Computed values

| formula | space group | system | functional | result | lab value |
|---|---|---|---|---|---|
| chalcopyrite ZnGeAs2 | - | at 2 GPa | LDA | computed direct gap Eg,dir 0.366 eV | ZnGeAs2 (I-42d) at ambient pressure: band gap = 1.15 eV |
| KAlSiO4 | I-4 | +2.4% biaxial strain in the (110) plane | HSE06 | computed electronic band gap 6.24 eV | - |